First-principles data

[DFT-r2SCAN] Au1 Ba1 Sn2 (Cmcm): density of states at the Fermi level with spin-orbit coupling = 0.36 per eV per atom
[DFT-HSE06] Ba9Y2Si6O24 (R-3): calculated band gap = 6.27 eV
[DFT-r2SCAN] Li1 Se2 Y1 (R3̄m): average Bader charge of Li = 0.91 e, average Bader charge of Y = 1.96 e, average Bader charge of Se = -1.44 e
[r2SCAN+U] SrMnF4 (I4/mcm): average volume per atom = 14.5 A^3/atom
[DFT-r2SCAN] Dy2Rh3Ge5 (Ibam): absorptive part of the interband relative permittivity at 0.5 eV = 64, absorptive part of the interband relative permittivity at 0.75 eV = 35, absorptive part of the interband relative permittivity at 1 eV = 25, absorptive part of the interband relative permittivity at 1.25 eV = 23, absorptive part of the interband relative permittivity at 1.5 eV = 18, absorptive part of the interband relative permittivity at 2 eV = 15
[r2SCAN+U] Sr3Nb2MoO9 (P-3m1): ρλ along the worst axis = 48.8 ×10⁻¹⁶ Ω m², transport spin polarization Pt = -100 %
[DFT-HSE06] Mn1 Nd2 Ni1 O6 (P2₁/c) (remark: 4f levels left out): calculated min. direct gap = 3.36 eV
[DFT-HSE06] Bi1 Ge1 Rb1 S4 (P2₁/c): calculated band gap = 2.58 eV [measured: Bi1 Ge1 Rb1 S4 (monoclinic): band gap = 2.23 eV]
[DFT-r2SCAN] Ba2GaSi3 (Fmmm): CIELAB lightness = 61, color coordinate a* = 1, CIELAB b* = -10, CIE 1976 a,b chroma = 10
[DFT-r2SCAN] Mn2 Sn1 V1 (Fm3̄m): N(EF) = 0.19 per eV per atom
[DFT-r2SCAN] Al10 Os2 Yb1 (Cmcm): volume-normalized absorption cross section of a small nanosphere in water (400–700 nm) = 9.0 μm²/μm³, volume-normalized absorption cross section of a small nanosphere in water (700–1350 nm) = 4.0 μm²/μm³
[DFT-r2SCAN] Nb1 O8 P2 Sn1 (C2/m): max. atomic-sphere spin moment ms = 0.45 Bohr magnetons